Computed values

r2SCAN+rVV10 predicts that BNO6Pb2 (P3, trigonal) has a ρ of 5.92 g cm⁻³ and a cohesive energy of 4.80 eV atom⁻¹.